Simulation summary

r2SCAN gives interstitial H in a-InGaZnO4 cooled at a rate of 270 K ps⁻¹ (168-atom sample no. 7, Fermi level at the conduction band minimum, against ½H2) (remark: a learned potential made the glass; not checked against measurements) a formation energy at the most stable site (charge +1) of -1.21 eV and a formation energy at the most stable site (charge -1, counting only the hydride at -1) of 0.79 eV.